Calculated properties

We ran PBEsol on the Fe-Co-Mn-Ni compound FeCoMnNi (No. 10) (remark: not the ground state) and found that its ⟨d⟩ from the Mn site to its 12 NNs is 2.446 Å.